Calculated properties

crystal; symmetry; case; method; WF [eV]
Au2Al(010) slab; Cmc21; 4.4 Å thick film; DFT-HSE06; 4.5
RuRh2NiAl4(110) slab; P4mm; 4.2 Å thick film; DFT-r2SCAN; 4.8